r²SCAN+rVV10 gives RuO4 adsorbed on Ru(0001), with a quarter layer of O in hcp hollows (2×2) (1.01 nm² cell) (remark: a lower, reacted state exists) a shortest oxygen–ruthenium distance, from the molecule to the surface of 2.08 Å, a maximum Ru-O bond elongation upon adsorption of 18 % and a net Bader charge on the adsorbed molecule of -1.75 e.